Q: What does r2SCAN give for a HgAg2SiO4(111) slab in #42?
A: The surface formation energy is 0.58 J/m2.

Task: estimate the Boltzmann equation in r2SCAN result for gamma-tantalum oxide nitride.
Answer: off-diagonal share of the lattice thermal conductivity at room temperature from r2SCAN Boltzmann transport 4.31 %, max-to-min anisotropy ratio of the phonon thermal conductivity at room temperature from r²SCAN BTE calculations 1.84, lattice contribution to the thermal conductivity along the least conducting axis at room temperature, calculated by solving the BTE with the r²SCAN functional 6.68 W m⁻¹ K⁻¹, mean ratio of phonon line width to phonon frequency at room temperature (DFT-BTE, r2SCAN) 1.92 % and lattice thermal conductivity (κ_xx + κ_yy + κ_zz)/3 at room temperature (r2SCAN, BTE) 8.63 W m⁻¹ K⁻¹

Q: What does Boltzmann equation in PET-MAD, on a structure that the potential relaxed and DFT didn't give for PtSiS in #31 (temperature: 300)?
A: The average κ_L at room temperature (MLIP, BTE) is 30.71 W m⁻¹ K⁻¹, the MLIP-BTE lattice thermal conductivity κ_L in the best-conducting direction at room temperature is 36.74 W m⁻¹ K⁻¹, the Boltzmann-transport lattice thermal conductivity κ_l along the poorest-conducting direction at room temperature from a machine-learned force field is 20.57 W m⁻¹ K⁻¹, the lattice thermal conductivity anisotropy ratio κ_max/κ_min at room temperature (BTE, machine-learned potential) is 1.79, the isotopically pure mean κ_L at room temperature (MLIP, BTE) is 31.31 W m⁻¹ K⁻¹ and the average fractional linewidth Γ/ω at room temperature from the phonon BTE with an ML potential is 0.38 %.

Q: What does r2SCAN, for the best-conducting or the mean polarisation give for Y3SrTe4 in #160 (remark: above a zero of ε1 at 2.07 eV that is too damped to count)?
A: The lowest plasmon excitation energy (polarization-averaged or polarized along the best-conducting direction) is 15.36 eV.

Q: What does r2SCAN+rVV10 give for MoK2O2F4 in #8?
A: The calculated band gap is 3.90 eV.

Q: What does r2SCAN give for Ni2CoHf2MgSb3 in #119?
A: The atomic volume is 18.4 Å³/atom.

Task: estimate the HSE06 result for Be2WC2 in #194 (spin-restricted).
Answer: calculated band gap 0.37 eV

Q: What does Boltzmann equation in the hybrid HSE06, with La's mass set to 227 give for ZrCuSiAs-type ZnLaAsO (temperature: 300, mass of: La, mass: 227.0)?
A: The direction-averaged lattice thermal conductivity κ_lat at room temperature from the HSE06 phonon BTE with one element's atomic mass altered is 6.04 W m⁻¹ K⁻¹, the largest eigenvalue of the κ_l tensor at room temperature (Peierls–Boltzmann equation, HSE06, mass of one species rescaled) is 7.92 W m⁻¹ K⁻¹, the lattice thermal conductivity along the least conductive direction at room temperature (BTE, HSE06, atomic mass of one element changed) is 2.29 W m⁻¹ K⁻¹, the κ_L,max/κ_L,min at room temperature (HSE06 phonon BTE, mass of one element altered) is 3.46, the isotopically pure κ_lat at room temperature (orientational average, phonon BTE, HSE06, mass substitution on one element) is 6.09 W m⁻¹ K⁻¹ and the mean relative phonon linewidth at room temperature (BTE, HSE06, one element's mass changed) is 1.69 %.

Q: What does Boltzmann equation in PET-MAD, on a structure that the potential relaxed and DFT didn't give for ordered Rb0.5Na0.5Ga0.25Al0.75BiSb3 in #6 (temperature: 300)?
A: The average κ_L at room temperature (MLIP, BTE) is 0.52 W m⁻¹ K⁻¹, the MLIP-BTE lattice thermal conductivity κ_L in the best-conducting direction at room temperature is 0.99 W m⁻¹ K⁻¹, the Boltzmann-transport lattice thermal conductivity κ_l along the poorest-conducting direction at room temperature from a machine-learned force field is 0.28 W m⁻¹ K⁻¹, the lattice thermal conductivity anisotropy ratio κ_max/κ_min at room temperature (BTE, machine-learned potential) is 3.57, the isotopically pure mean κ_L at room temperature (MLIP, BTE) is 0.52 W m⁻¹ K⁻¹ and the average fractional linewidth Γ/ω at room temperature from the phonon BTE with an ML potential is 4.94 %.

Q: What does r2SCAN give for Nb2TaNa3O6 in #187 (temperature: 300)?
A: The phonon thermal conductivity along the c axis at room temperature from r2SCAN Boltzmann transport calculations is 3.99 W m⁻¹ K⁻¹.

Q: What does GW (G0W0 from r2SCAN) give for Ga5LuNd2O12 in #122 (remark: 4f levels left out)?
A: The calculated band gap is 5.67 eV.

Task: estimate the r2SCAN+rVV10 result for AuIn3Te5 in R3 (temperature: 300).
Answer: lattice contribution to the thermal conductivity at room temperature, maximized over direction (Boltzmann equation, r2SCAN functional) 0.32 W m⁻¹ K⁻¹, average lattice thermal conductivity κ_L at room temperature without isotope scattering (Boltzmann transport equation, r2SCAN) 0.31 W m⁻¹ K⁻¹, proportion of heat-carrying phonon scattering due to four-phonon interactions in an r2SCAN BTE calculation at room temperature 14.6 %, cutoff MFP giving half of the total lattice thermal conductivity at room temperature by the BTE with the r2SCAN meta-GGA 38.3 nm, aa component of the lattice thermal conductivity tensor at room temperature (BTE with r2SCAN force constants) 0.31 W m⁻¹ K⁻¹ and component of the lattice thermal conductivity tensor along b at room temperature (DFT-r2SCAN, BTE) 0.31 W m⁻¹ K⁻¹